wurtzite gallium(III) nitride (space group No. 186), indium–lithium complex (In_Ga–Li_Ga), charge -1, spin 1/2, about Cs symmetry, nucleus: In with 4 N at 2.08 to 2.13 Å, part of the defect, 5.05 Å from the atom with the most spin by DD-PBE0 on HSE06 geometries (remark: the isotropic part lacks core polarization) -> ¹¹⁵In isotropic hyperfine constant -12.0 MHz, anisotropic ¹¹⁵In hyperfine interaction constant b (A∥ = a + 2b) 3.79 MHz
bixbyite indium(III) oxide (space group No. 206), tin–zinc complex (Sn_In–Zn_In), charge +1, spin 1/2, on the In site with 6 O at a mean 2.19 Å and the In site with 6 O at a mean 2.19 Å, about C1 symmetry, nucleus: In with 6 O at 2.12 to 2.26 Å, 2.26 Å from the atom with the most spin by r2SCAN on HSE06 geometries (remark: a lower, rearranged state exists; the isotropic part lacks core polarization) -> ¹¹⁵In isotropic hyperfine constant -58.6 MHz, anisotropic ¹¹⁵In hyperfine interaction constant b (A∥ = a + 2b) -2.31 MHz
monoclinic gallium(III) oxide, indium–vacancy complex (In_Ga–V_O), charge +1, spin 1/2, on the Ga site with 4 O at a mean 1.84 Å and the O site with 3 Ga at a mean 1.91 Å, about Cs symmetry, nucleus: In with 3 O at 2.05 to 2.07 Å, part of the defect and with the most spin by r2SCAN on HSE06 geometries (remark: this charge is never the stable one; the isotropic part lacks core polarization) -> ¹¹⁵In isotropic hyperfine constant 4484 MHz, anisotropic ¹¹⁵In hyperfine interaction constant b (A∥ = a + 2b) 113 MHz
zinc-blende indium(III) phosphide, germanium atom occupying a phosphorus lattice site, charge 0, spin 1/2, about C1 symmetry, nucleus: In with 3 P at 2.56 to 2.57 Å and 1 Ge at 2.57 Å, 2.57 Å from the atom with the most spin by PBEsol on HSE06 geometries (remark: sensitive to the k-mesh; the isotropic part lacks core polarization) -> ¹¹⁵In isotropic hyperfine constant -55.6 MHz, anisotropic ¹¹⁵In hyperfine interaction constant b (A∥ = a + 2b) -1.03 MHz
cassiterite (stannic oxide), indium–indium complex (In_Sn–In_Sn), charge +1, spin 3/2, about C1 symmetry, nucleus: In with 6 O at 2.07 to 2.30 Å, part of the defect, 2.29 Å from the atom with the most spin by PBEsol on HSE06 geometries (remark: a lower, rearranged state exists; a state with opposed spins is lower; the ground state is unsure; not a gapped ground state in this method; the isotropic part lacks core polarization) -> ¹¹⁵In isotropic hyperfine constant -42.6 MHz, anisotropic ¹¹⁵In hyperfine interaction constant b (A∥ = a + 2b) -0.44 MHz
baddeleyite-type hafnia, indium–nitrogen complex (In_Hf–N_O), charge +3, spin 1/2, on the O site with 3 Hf at a mean 2.08 Å, about C1 symmetry, nucleus: In with 6 O at 2.07 to 2.26 Å, part of the defect, 2.93 Å from the atom with the most spin by PBEsol on HSE06 geometries (remark: the isotropic part lacks core polarization) -> ¹¹⁵In isotropic hyperfine constant -8.35 MHz, anisotropic ¹¹⁵In hyperfine interaction constant b (A∥ = a + 2b) 0.49 MHz
IGZO (space group No. 10), lithium–tungsten complex (Li_Zn–W_In), Ga and Zn ordered in rows, charge +1, spin 1/2, on the In site with 6 O at a mean 2.19 Å, about C1 symmetry, nucleus: In with 6 O at 2.14 to 2.26 Å, 3.34 Å from the atom with the most spin by HSE (remark: sensitive to the k-mesh; the isotropic part lacks core polarization) -> ¹¹⁵In isotropic hyperfine constant 381 MHz, anisotropic ¹¹⁵In hyperfine interaction constant b (A∥ = a + 2b) 5.53 MHz